Simulation summary

| compound | symmetry | system | theory | remark | result |
|---|---|---|---|---|---|
| Hf2ZrSSe5 | P3m1, no. 156 | +0.8% biaxial strain in the (0001) plane | MACE-MPA-0+D3(BJ) (machine-learned potential) | without LO-TO splitting | maximum zone-center phonon frequency (no LO-TO splitting) 297 cm^-1 |
| ordered In0.5Ga0.5Sb | P3m1, no. 156 | -1% biaxial strain in the (0001) plane | CHGNet 0.3.0 (machine-learned potential) | - | E_strained − E_unstrained 0.627 meV per atom; direction-averaged in-plane stress σip (positive for tension) -0.298 GPa |